We ran rev-vdW-DF2//r2SCAN+rVV10 on the etch step (*NH)Si(CH3)3 + HCl(g) → *NH2 + SiCl(CH3)3(g) (HCl breaking the last Si-N back bond) on α-cristobalite SiO2(101) with 4.9 single silanols per nm² (1.63 nm² cell) (remark: r2SCAN+rVV10 missed its lab check on barriers; a higher saddle may lie on the way; the saddle covers only a later part of the step) and found that its reaction barrier measured from the adsorbed initial state is 1.05 eV and its barrier height relative to the separated reactants is 0.17 eV.

We ran r2SCAN+rVV10 on a shorted capacitor of wurtzite Al0.67Sc0.33N (0001) between Ti-ended TiN(111) electrodes (8 cation planes thick, ordered alloy with zigzag chains of the rarer cation, rock-salt TiN strained to fit the film, single domain, with Mg in place of all the outermost cations at its top interface, polarized away from the top interface, at the interface that the polarization points away from) (remark: not checked against measurements; the electrode is strained by up to 5.6%) and found that its areal density of N(film)–Ti(electrode) contacts is 25.3 per nm², its d_min(N_film–Ti_electrode) is 1.87 Å, its average N–Ti contact length (N in the film, Ti in the electrode) is 2.10 Å, its areal density of Mg(film)–Ti(electrode) contacts is 36.2 per nm², its d_min(Mg_film–Ti_electrode) is 2.71 Å and its average Mg–Ti contact length (Mg in the film, Ti in the electrode) is 3.19 Å.

We ran r2SCAN+rVV10 on the reaction Si-O + H2S → Si-SH + H-O of one molecule with one Si-O bond in organosilicate glass (SiCOH) with CH2 as a quarter of its bridges (modelled as Si32C16O48H32) (at one 1.62 Å bond picked as typical, with the attacked Si bonded to 4 O, and the leaving O to 2 Si at an angle of 136° to the bond, with the molecule beside it, before it reacts) (remark: the glass is a bond-switching model) and found that its partial charge of the attacked silicon from Bader analysis is 3.26 e, its Bader charge on the leaving O atom is -1.64 e, its partial charge (Bader) on the molecule's S is 0.03 e and its transferred-H Bader charge is 0.02 e.

We ran a mean-field microkinetic model on optB88-vdW//rev-vdW-DF2 (worse than guessing on published processes) on thermal ALD of ScSi on Sc/Si-terminated ScSi(010) (axes c < a < b) from Sc(acac)3, then SiCl4, then H2 (doses: 10 Pa for 2 s then 100 Pa for 10 s then 100 Pa for 10 s, with 5 s purges, acac: acetylacetonate) (remark: this model missed its lab check; the model has no silicide that is richer in Si; the precursor already loosens a ligand as it lands; the model has no sink for the precursor's carbon, so any that stays limits growth; some by-products' volatility is assumed; saturation is unsure, as dense layers rebuild the surface; no growth of ScSi, with solid Sc2O3 favoured; that may be false, as this functional puts deposition too far uphill) and found that its net growth per cycle (GPC) of Sc at 300 °C is 0.00 atoms/nm² and its net growth per cycle (GPC) of Sc at 400 °C is 0.00 atoms/nm².

When the (10-10) surface of elemental silicon (Si) [P6_3/mmc, #194] (hexagonal-diamond structure, 19.9 Å slab, relaxed in the 1×1 cell, cut between atomic planes 2.21 Å apart) is calculated with r²SCAN, the work function is 4.8 eV. In the lab, Si (Fd-3m) shows a work function of 4.85 eV (polycrystal).

We ran PBEsol on an isolated Ta atom on a single MoSe2 layer (prior to any reaction with the substrate) (remark: the same calculation in r2SCAN+rVV10 missed its lab check; rests on an intact structure that is metastable against reacting with the surface) and found that its single-atom adsorption strength relative to the gas-phase atom (higher = more strongly bound) is 2.84 eV.

When a C atom (bonded to 3 H and C) of intact adsorbed EtOH on clean Ta(110) (adsorption density 0.81 nm⁻²) is calculated with r2SCAN+rVV10 (remark: at best metastable, as a reacted form is lower), the bond length d(C-H) is 1.09 Å, the C–C bond length is 1.50 Å and the Δz above the uppermost heavy atom of the adsorbate-free surface is 4.0 Å.

When a free-standing (110) slab of tetragonal (P42/nmc) ZrO2 with 6 cation layers (reference cell for hkl: 3.6 × 3.6 × 5.2 Å, adsorbate loading per face: 1 HCl per 26 Å²) is calculated with LDA on r2SCAN+rVV10 geometries (remark: not checked against measurements; it may have no barrier to the lower form; only metastable), the surface energy σ (mean of both faces, relative to the crystal and free HCl at 0 K) is 0.8 J/m2 and the relative energy ΔE taking the bulk m-phase (P21/c) and isolated HCl at 0 K as zero is 264.0 meV per cation.

When sphalerite-type Al0.67Sc0.33N with 2.08% Si occupancy of the cation sites and 2.08% C occupancy of the anion sites (zero external stress, random alloy modelled by one Al31Sc16SiCN47 SQS) is calculated with LDA (remark: not checked against measurements), the energy relative to the wurtzite phase is 99.9 meV per formula unit.

When rock salt Al0.75Sc0.25N with C on 4.17% of the anion sites and O on 4.17% of the anion sites (stress-free, one quasi-random Al36Sc12C2N44O2 cell) is calculated with r2SCAN+rVV10, the effective coordination number (ECN) of Al is 5.8, the average first-shell bond length of Al is 2.054 Å, the effective coordination number (ECN) of Sc is 5.9, the average first-shell bond length of Sc is 2.158 Å, the effective coordination number (ECN) of N is 5.8 and the average first-shell bond length of N is 2.074 Å.

When a Zn atom (bonded to 4 O at 1.87 to 2.09 Å) in amorphous In-Zn-O with In:Zn = 1:3 (non-defective cell, melt-quench realization 6) is calculated with LAK on r2SCAN geometries (remark: such values missed their lab check; a learned potential made the glass), the zinc-67 quadrupolar coupling C_Q is -22.9 MHz.

We ran r²SCAN on an aluminum-on-silicon substitution next to a silicon vacancy (Al_Si–V_Si) in β-carborundum (lowest-energy state along the hop path) (remark: the pair may not be bound; not checked against measurements) and found that its relaxation volume of the defect with charge -1, electron chemical potential at the VBM is -5.7 Å³ and its Ω_rel for q = -1 with E_F at the conduction-band minimum is -5.3 Å³.

When Br migration by the interstitial mechanism in NiSi [Pnma] (at rest Br takes a site of Si and pushes that atom out, in the fastest direction, along [010]) is calculated with r2SCAN + harmonic transition-state theory (remark: not checked against measurements; the small cell strains the interstitial, raising its energy; the small cell strains the saddle, raising its energy; one saddle of the network is mostly a move of host atoms, with an assumed prefactor; most of the impurity would be trapped at vacancies, so a measured diffusivity would be lower; reaching this path from the most stable site may cost more), the log₁₀[D(100 °C)/(m² s⁻¹)] is -33.5, the log₁₀[D(400 °C)/(m² s⁻¹)] is -21.7, the log₁₀[D(800 °C)/(m² s⁻¹)] is -16.3, the activation energy for diffusion from the Arrhenius slope at 400 °C is 1.96 eV and the log₁₀ of the diffusivity prefactor in m²/s at 400 °C is -7.1.

When a carbon-on-oxygen substitution (C_O) in hexagonal lanthanum(III) oxide [P-3m1, #164] (charge 0, spin 1, on the O site with 6 La at a mean 2.73 Å, about C2h symmetry, nucleus: La with 7 O at 2.36 to 2.74 Å, 5.14 Å from the atom with the most spin, mean of 4 alike) is calculated with r2SCAN on HSE06 geometries (remark: the isotropic part lacks core polarization), the isotropic hyperfine constant a_iso of ¹³⁹La is 3.29 MHz and the anisotropic HF constant b of ¹³⁹La (defined by A∥ = a + 2b) is 0.37 MHz.

We ran ωB97M-V/SMD//B3LYP-D4 with no outer waters on [Hf(H2P2O7)(OH)2(H2O)4](aq) (capped trigonal prismatic, singlet, ligand bound by 1 phosphoryl O, protonated at phosphoryl O ×2; ligand, in any protonation state: pyrophosphate) and found that its intrinsic atomic orbital partial charge on hafnium is 1.75 e, its total IAO charge on coordinated H2P2O7 is -1.38 e, its IAO group charge averaged over the water ligands is 0.15 e, its ⟨q_IAO⟩ of the OH ligands is -0.48 e and its IAO partial charge of the most positively charged hydrogen atom is 0.441 e.

We ran HISS on defect complex of C_O and H near the interface of amorphous Al2O3 on amorphous InGaZn4O7 (distance from interface 1 into the amorphous Al2O3: 0.3 Å) (remark: one site in one model; includes a wider rearrangement of the stack; not checked against measurements) and found that its dissociation energy for release of a free H atom, defect charge q = +4 in both initial and final states is 1.76 eV, its dissociation energy for release of a free H atom, defect charge q = +3 in both initial and final states is 3.04 eV, its dissociation energy for release of a free H atom, defect charge q = +2 in both initial and final states is 1.61 eV and its dissociation energy for release of a free H atom, E_F = E_CBM of a-InGaZn4O7 is 3.50 eV.

When the band of the C-H stretch of CH bonded to two C and Pt (4 modes per cell) at the reacting site after the step Pt(MeCp)Me3 → C9H15Pt* + H* (Pt(MeCp)Me3 dissociates at a C-H bond of the ring's methyl) on Ru(0001) with 0.25 ML of O in hcp hollows, (2×2) (slab model with a cell area of 1.0 nm²) is calculated with rev-vdW-DF2 (remark: such values missed their lab check in r2SCAN+rVV10; the product may have lower forms), the intensity-weighted centroid of the harmonic frequencies is 3140 cm^-1.

When Si2H6 on pristine cubic (bixbyite) Y2O3(111) (non-dissociative adsorption, θ = 0.52 nm⁻²) is calculated with r2SCAN+rVV10 (remark: at best metastable, as a reacted form is lower in r2SCAN+rVV10), the vacuum level shift ΔE_vac due to adsorption is 0.30 eV.

When randomly placed Sb atoms on W sites in W [Im-3m] (12.0 per 100 lattice sites, atoms at rest, averaged over directions) is calculated with PBEsol + Kubo-Greenwood (remark: spin-orbit coupling, which is left out, would probably raise it), the ρ_res is 113 μΩ·cm and the ρ_res/c (c = defect concentration) is 9.4 μΩ cm per % of sites.

When In on Ga's site next to Zn on Ga's site in beta-Ga2O3 [C2/m] (charge 0, spin 1/2, on the Ga site with 4 O at a mean 1.84 Å and the Ga site with 6 O at a mean 2.00 Å, about Cs symmetry, nucleus: O with 3 Ga at 1.84 to 1.92 Å, 2.78 Å from the atom with the most spin, mean of 2 alike) is calculated with r2SCAN on HSE06 geometries, the eQV_zz/h at the ¹⁷O nucleus is 6.59 MHz and the Voronoi spin population of the atom is 0.023 electrons.

When an O atom (bonded to 1 Si at 1.62 Å and 1 Hf at 1.95 Å with an angle of 144°; 4.9 Å from the defect's centre; 2.0 Å into the amorphous SiO2 from the SiO2/HfO2 interface nearest the channel's upper face) at an O vacancy (charge 0; 0.6 Å into the amorphous SiO2 from the SiO2/HfO2 interface nearest the channel's upper face) in a stack of HfO2/SiO2 bilayer on (110) silicon is calculated with HSE06 ΔSCF (remark: atoms' shifts narrowly missed their lab check; one small model of the interface), the O 1s XPS peak shift on the binding-energy scale, measured from the mean position inside the defect-free amorphous SiO2 covering the top of the channel is -1.13 eV.

When an O atom (bonded to 3 Ga; 2.64 Å from the defect) at an O vacancy holding one H (charge +1; as H on metal; the missing O was bonded to 2 Ga and 1 Zn; nearest metals Ga at 1.8 Å, Zn at 2.0 Å, Ga at 3.1 Å, Ga at 3.5 Å and Zn at 3.6 Å) in amorphous Ga-Zn-O with Ga:Zn = 1:1 is calculated with r²SCAN (remark: not checked against measurements; a learned potential made the glass; without the cell's charged background, about 0.2 eV higher per unit of positive charge; with the core hole its sign may differ), the initial-state O 1s core-level shift (CLS) from the mean O binding energy in the defect-free film is 0.07 eV and the O 1s binding energy shift in the initial-state approximation, relative to the same atom without the defect is 0.02 eV.

When inward diffusion of O at the TiN(100) surface (initial state: most stable surface site, final state: most stable subsurface site down to 2.15 Å, moving atom: the most weakly adsorbed of 4 O per cell (5.6 nm⁻²), others remain adsorbed) is calculated with BEEF-vdW on rescaled rev-vdW-DF2 geometries (remark: not checked against measurements; metastable, as a structure with a displaced host atom lies lower; a lower route may have been missed), the E_a (overall, without ZPE) is 2.75 eV.

When a lanthanum-on-aluminum substitution (La_Al) in corundum (aluminium oxide) (total magnetic moment 2 μB for q = +2 and 1 μB for q = +1) is calculated with HISS (remark: the carrier changes its orbital on the way; from an extrapolated curve; such barriers missed their lab check, and real ones can be far lower), the classical barrier for hole capture at charge state +1 (configuration-coordinate diagram) is 0.09 eV.